We ran LDA+U on trigonal ZrSn2O6 in P-31m and found that its average volume per atom is 12.1 Å^3/atom.
We ran DFT (LDA) on MgRhCu2 in P4/mmm and found that its average volume per atom is 12.6 Å^3/atom.
When tetragonal Ga2CO in P-4m2 is calculated with SevenNet-l3i5 (machine-learned potential), the average volume per atom is 12.5 Å^3/atom.
We ran PBEsol+D3(BJ) on Be2Ge2PBiAs2 in C2 and found that its average volume per atom is 20.1 Å^3/atom.